compound & system & theory & remark & Hf 4f7/2 BE (vs. E_vac of the adsorbate-free surface, one-point calibration to experiment) [eV] \\
\hline
HfO2(001) (monoclinic, hydroxylated, bridging OH at 7.6 nm⁻²) & surface Hf atom (bonded to 6 O, and to F of the adsorbate; 1.1 Å below the adsorbate-free surface's top heavy atom) beside intact adsorbed MoF6, adsorption density 0.95 nm⁻² & r2SCAN ΔSCF on r2SCAN+rVV10 geometries & its lab check passed, but had no case like this; its calibration, in a metal, may not carry over; at best metastable, as a reacted form is lower; less sure for a transition metal in a compound & 21.85 \\
α-cristobalite SiO2(101) with 4.9 F per nm² & Hf atom (bonded to 4 N, and to F of the surface) of intact adsorbed Hf(NEtMe)4, coverage 0.61 per nm² & HSE06 ΔSCF on r2SCAN+rVV10 geometries & its lab check passed, but had no case like this; its calibration, in a metal, may not carry over; less sure for a transition metal in a compound & 21.34 \\